{"compound": "Sr2SiS4", "space_group": "P21/m", "system": "(10-1) surface, ending in Sr over S", "method": "r²SCAN", "isotropic part of the surface stress tensor (positive for tension) [N/m]": 0.3}
{"compound": "GaAl3N4", "space_group": "Cm", "system": "self-trapped hole", "method": "r²SCAN", "remark": "no self-trapped carrier was found", "stabilisation energy of the self-trapped state [eV]": 0.00}
{"compound": "Se2Zr", "space_group": "P-6m2", "system": "layer: kind 1 of 3", "method": "r2SCAN+rVV10", "layer exfoliation energy [meV Å⁻²]": 16.7, "exfoliation energy E_exf [meV per atom]": 67, "exfoliation energy from a more stable stacking [meV Å⁻²]": 17.8, "single-layer ionisation potential [eV]": 6.66}
{"compound": "pyrochlore Lu2O7Ru2", "system": "(100) facet, terminated by half a layer of Lu2Ru2, with O beneath, from the bulk band edges", "method": "r²SCAN", "ionization potential [eV]": 3.58}